{"compound": "HfO₈SnTi₂", "space_group": "P3m1, No. 156", "method": "PBEsol", "remark": "doubtful", "conduction-band effective mass [m_e]": 4.38}
{"compound": "Ge₂O₈SiSn", "space_group": "P1, No. 1", "method": "PBE", "conduction-band effective mass [m_e]": 0.97}
{"compound": "InGaS2", "space_group": "R3m", "system": "sheet, 2 layers", "method": "rev-vdW-DF2", "conduction-band effective mass [m_e]": 0.21}
{"compound": "CdCl₂ (cadmium(II) chloride)", "space_group": "R3̄m, No. 166", "method": "LDA", "conduction-band effective mass [m_e]": 0.34}
{"compound": "ordered Ga₂Te₂.₅S₀.₅", "space_group": "P1, No. 1", "method": "LDA", "conduction-band effective mass [m_e]": 0.13}
{"compound": "AlAs₃Ga₄P₂", "space_group": "Cm, No. 8", "method": "LDA", "conduction-band effective mass [m_e]": 0.08}
{"compound": "HfSSe", "space_group": "P2₁/m, No. 11", "method": "PBE+rVV10L", "conduction-band effective mass [m_e]": 0.74}
{"compound": "GeHfN₈Si₄", "space_group": "I4̄, No. 82", "method": "PBE", "conduction-band effective mass [m_e]": 0.47}